Simulation summary

Crystal, Space group, Case, Method, Energy of a vacancy of Al with the RPA's correction [eV]
YRu5Al7, Imm2, neutral Al vacancy, "the RPA on a vacancy (on r²SCAN's orbitals, as a correction to PBEsol)", 2.43